Hf2Au8Zn (space group C2/m) was studied in vdW-DF3-opt1, where its density of states within about 0.4 eV of the Fermi level equals 0.326 states/eV per atom.
Within r²SCAN, Ag8Pd (space group I4/mmm) is found to have a density of states within about 0.4 eV of the Fermi level of 0.215 states/eV per atom.